{"formula": "the reaction MoO2(acac)2* → MoO2(CH3C(O)CHC(CH2)O)(acac)* + H* on Mo(321) precovered with 5.4 Al per nm²", "case": "1.67 nm² cell, acac: acetylacetonate", "xc": "optB88-vdW//rev-vdW-DF2", "remark": "the same calculation in rev-vdW-DF2 missed its lab check on clean surfaces' barriers; the clean surface was searched harder than the layer", "energy of the transition state less that on the clean surface, both relative to the gas [eV]": 0.40}